First-principles data

Compound; Space group; Case; Method; Remark; Result
a-InGaZnO (In:Ga:Zn = 2:1:2); -; "O atom (of a hydroxyl; neighbours Ga at 1.86 Å (which has 4 O), Zn at 2.00 Å (4 O); H at 0.975 Å; 0.97 Å from the defect) at interstitial H (charge +1; as a hydroxyl; nearest metals Ga at 2.4 Å, Zn at 2.4 Å, Ga at 2.9 Å, Zn at 3.0 Å and In at 3.3 Å)"; r2SCAN ΔSCF; "a learned potential made the glass; without the cell's charged background, about 0.2 eV higher per unit of positive charge"; EB(O 1s) − ⟨EB(O 1s, defect-free film)⟩ 2.16 eV
V_O+N near the a-Al2O3/ZnO(11-20) interface; -; 0.5 angstroms inside the Al2O3 (amorphous) from interface 1; DFT-HSE06; one site in one model; "integrated spin density in charge state +3 2 μ_B; closest-neighbor bond length of the N atom, to O, charge state +3 1.234 Å; partial charge of the nitrogen atom from intrinsic atomic orbitals, charge state +3 -0.21 e; peak single-atom spin from Hirshfeld population analysis, on N, in the +3 charge state 1.04 μ_B"
amorphous In-Ga oxide (In:Ga = 2:1); -; O atom (of those within 4 Å) whose 1s level changes most at an O vacancy holding two H (charge 0); LAK ΔSCF on r2SCAN geometries; "not checked against measurements; a learned potential made the glass; some sites aren't minima in HSE06; some sites include a lasting rearrangement of the glass"; "ΔEB(O 1s) relative to the O average in the defect-free film (mean of 8 sites) -0.09 eV; O 1s BE shift vs. the defect-free film's O mean (lowest of 8 sites) -0.86 eV; O 1s binding energy minus its mean over O atoms in the defect-free film, highest of 8 sites 0.40 eV; 1σ of the O 1s CLS (N = 8 sites) 0.38 eV"
initially bare Cu(100), after adsorbing 15.8 F per nm²; -; removal of one surface atom as CuF2(g), 1.01 nm² cell; RPBE//r2SCAN+rVV10; "not checked against measurements; a rebuilt layer, which a real surface needn't reach; an upper bound"; lowest-energy removal cost among the sites examined, any ligands taken off the surface 1.45 eV
initially bare rutile GeO2(110), after adsorbing 0.9 HF per nm²; -; 1.07 nm² cell; r2SCAN+rVV10; sensitive to the slab's thickness; back bonds broken per computational cell 0
β-silicon carbide; -; Ir replacing Si, in the q = +1 charge state; HSE06 (partly with r2SCAN force constants) + T-matrix; "not checked against measurements; the defect's scattering is probably a little low; a charged defect's resonance can depend on the cell's size; from a small supercell, whose images affect the defect strongly"; lowest resonance frequency in phonon scattering from the phase shifts, including broad resonances 3.5 THz
bare AlN(10-10); -; "C atom (in C2H6N; bonded to 3 H and N; C-N 1.45 Å) of reacted HfCp(NMe2)3 (split into C9H17HfN2 (on Al and N) and C2H6N (on Al)), coverage 0.59 per nm²"; PBEsol ΔSCF on r2SCAN+rVV10 geometries; "its lab check passed, but had no case like this; other products may be lower"; BE(C 1s) relative to E_vac of the surface prior to adsorption (single-line experimental calibration) 289.94 eV
gaseous Ga(MeCp)Me; -; name: methyl(methylcyclopentadienyl)gallium; G0W0@ωB97X-D3(BJ)//ωB97X-D3(BJ); not checked against measurements; "vertical ionization energy from occupied level 13 (counted from the HOMO, degenerate levels as one) 15.0 eV; vertical ionization energy from occupied level 14 (counted from the HOMO, degenerate levels as one) 16.5 eV; vertical ionization energy from occupied level 15 (counted from the HOMO, degenerate levels as one) 17.6 eV; vertical ionization energy from occupied level 16 (counted from the HOMO, degenerate levels as one) 17.8 eV; vertical ionization energy from occupied level 17 (counted from the HOMO, degenerate levels as one) 21.4 eV; vertical ionization energy from occupied level 18 (counted from the HOMO, degenerate levels as one) 22.0 eV"
an intermediate of the gas-phase protolysis Ti(N(CH3)2)3Cp + HCOOH → Ti(N(CH3)2)2(HCOO)Cp + HN(CH3)2; -; singlet, whose only reacting bonds are the old Ti-N and the new H-N; ωB97X-D3(BJ); -; "d(H–N) for the bond formed by the reaction 1.07 Å; Mayer bond order of the new H–N bond made by the reaction 0.76"
O vacancy with added H near the interface of orthorhombic HfO2(100) on amorphous SiO2; -; depth into orthorhombic HfO2 from interface 1: 0.3 Å; DFT-r2SCAN; "one site in one model; includes a wider rearrangement of the stack; not checked against measurements"; binding energy (positive if bound) relative to interstitial H 6.4 Å into the amorphous SiO2 (Fermi level at the CBM of orthorhombic HfO2) 0.60 eV
TiN(111) with a full layer of O where the next N would be and H on 1/3 of those O; -; "band of the Mo-O stretch of O bonded to Mo and three Ti (mixed with the symmetric Ti-O stretch of O bonded to Mo and three Ti; one mode per cell) at the reacting site after the step O-H* + MoO2Cl2 → O-MoO2Cl* + HCl, A_cell = 0.9 nm²"; rev-vdW-DF2; "an idealized termination; the product may have lower forms"; avg. bond length (stretching bonds) 1.917 Å
fluorinated (010)-oriented beta-phase Ga2O3, fluorine areal density 11.6×10¹⁴ cm⁻²; -; ligand transfer F* + TiBr4 → Br* + TiFBr3, which hands Br to a top Ga atom (originally bonded to 3 F and 2 O), A = 1.37 nm² per surface cell; r2SCAN+rVV10; "not checked against measurements; the surface is metastable, as it has a lower form"; "energy of the most stable bound state found, relative to the separated reactants -2.44 eV; energy of the separated products relative to the most strongly bound state found 1.68 eV"
gaseous ZrMeF2; -; name: difluoro(methyl)zirconium; G0W0@ωB97X-D3(BJ)//ωB97X-D3(BJ); not checked against measurements; "vertical ionization energy from occupied level 13 (counted from the HOMO, degenerate levels as one) 38.4 eV; vertical ionization energy from occupied level 14 (counted from the HOMO, degenerate levels as one) 39.4 eV"
bare GaAs (110) substrate; -; "surface Ga atom (bonded to 3 As, and to N of the adsorbate; 0.3 Å below the adsorbate-free surface's top heavy atom; one of 2 alike) beside intact adsorbed Ti(NMe2)4, θ = 0.74 nm⁻²"; r2SCAN on r2SCAN+rVV10 geometries; -; "ground-state QTAIM charge of Ga 0.86 e; Bader atomic charge q(Ga) in the core-hole final state, hole charge counted 0.82 e; initial-state ΔBE(Ga 2p3/2) range across like atoms (max − min) 0.08 eV"
α-quartz SiO2(0001) with 9.7 geminal silanols per nm²; -; "band of the O-H stretch of hydrogen-bonded OH bonded to Si (the higher in wavenumber of 2 such; one mode per cell) at the reacting site before the step O-H* + SiMe3(NMe2) → O-SiMe3* + HNMe2, 1.4 nm² cell"; r2SCAN+rVV10; "such values missed their lab check in r2SCAN+rVV10; rough for a hydrogen-bonded group"; anharmonicity-corrected wavenumber (Morse model) 3350 cm-1
amorphous H12Si108 (a-Si:H, 10 at.% H); -; one Kr atom, at one cell's bottleneck, in a ring of 11 Si atoms, centred 0.69 Å from the nearest atom of the undisturbed glass, closest contact Kr to H 2.38 Å; PBE0-D3(BJ) on r2SCAN+rVV10 geometries; "not checked against measurements; a learned potential made the glass"; "overall permeation barrier along the optimal minimum-energy path (MEP) through the glass, referenced to the isolated gas species 3.36 eV; overall diffusion barrier along the optimal minimum-energy path (MEP) through the glass, referenced to the lowest-energy site 2.68 eV"
bare Al(111); -; ordered monolayer of the carboxylic acid C5H10O2 (R-COOH → RCOO* + ½ H2, R = butyl), 4.15 molecules per nm², 2 per cell; r2SCAN+rVV10 on rev-vdW-DF2 geometries; not checked against measurements; bare-surface work function Φ0 4.15 eV
one N atom on free-standing monolayer h-BN with a four-atom hole (one N and its three neighbours) whose 6 rim atoms each carry one H; -; -; r2SCAN+rVV10; "not checked against measurements; roughly relaxed, and needn't be a minimum or a saddle"; energy at the narrowest point of the widest pore, relative to the free atom 0.42 eV
amorphous In-Ga-Zn oxide (In:Ga:Zn = 5:1:6); -; "Zn atom (bonded to 3 O; to 4 O without the defect; 3.77 Å from the defect) at interstitial H (charge -1; as a hydroxyl; nearest metals Zn at 2.3 Å, In at 2.5 Å, Ga at 2.8 Å, In at 3.0 Å and Zn at 3.2 Å)"; LAK on r2SCAN geometries; "such values missed their lab check; a learned potential made the glass; it may ionize in a larger cell; metals trap two of the electrons, and in HSE06 such forms are almost never as stable as charge +1; includes a lasting rearrangement of the glass"; ⁶⁷Zn quadrupolar coupling constant C_Q 16.1 MHz
niobium trialuminide (NbAl3); I4/mmm, tetragonal; D0₂₂, equal triaxial tensile loading; DFT-r2SCAN; -; "shortest Nb–Al bond length at peak stress among bonds present in the unstrained crystal 3.12 Å; maximum Nb–Al bond length at peak stress (bonds as defined in the unstrained crystal) 3.35 Å; minimum Al–Al distance at maximum stress among atoms that are neighbors in the unstrained crystal 3.12 Å; longest Al–Al bond length at peak stress (bonds as defined in the unstrained crystal) 3.35 Å"
an extra Rh atom in amorphous Y2Si2O7; -; Fermi level at mid-gap; HSE06 on r2SCAN geometries; "not checked against measurements; a learned potential made the glass"; stable charge state q 1 e
baddeleyite-type hafnium oxide; -; complex of Y replacing Hf and Al replacing Hf, in the q = -2 charge state; DFT-r2SCAN; -; "Bader atomic charge at a single O site (distance to defect centre: 0.8 Å) -1.45 e; Bader atomic charge at a single O site (distance to defect centre: 2.2 Å) -1.38 e; Bader atomic charge at a single O site (distance to defect centre: 2.3 Å) -1.40 e; Bader atomic charge at a single O site (distance to defect centre: 2.5 Å) -1.37 e; Bader atomic charge at a single Hf site (distance to defect centre: 2.8 Å) 2.62 e; Bader atomic charge at a single Hf site (distance to defect centre: 3.0 Å) 2.64 e"
vanadium nitride (VN); P-6m2, hexagonal; Be replacing vanadium; RPBE on r2SCAN geometries; "not checked against measurements; a structure wasn't relaxed in its final electronic state"; solution energy of Be relative to bulk Be and bulk V 3.24 eV
monoclinic zirconia; P2_1/c, monoclinic; complex of N replacing O and Al replacing Zr, charge -1, spin 1/2, on the O site with 3 Zr at a mean 2.09 Å, about C1 symmetry, nucleus: Al with 5 O at 1.86 to 2.10 Å and 1 N at 2.00 Å, part of the defect, 2.0 Å from the atom with the most spin; r2SCAN on HSE06 geometries; "this charge is never the stable one; the isotropic part lacks core polarization"; "isotropic hyperfine parameter a for ²⁷Al -34.4 MHz; b(²⁷Al) = (A∥ − A_iso)/2 0.49 MHz"